B in an interstice of the coincidence-type interphase boundary between (110)-oriented tetragonal MoSi2 and (0001)-oriented, N-terminated WC-type TaN, Γ = 1/0.71 atoms/nm², 4:9 interface supercell, twisted by 0.1°, TaN lattice strained 2.8% and 2.5% by GGA-PBEsol (remark: not checked against measurements; an idealized interface, with no sites tried inside the TaN) -> segregation energy from an interstitial site in bulk MoSi2 (negative if bound) (most stable site) -2.64 eV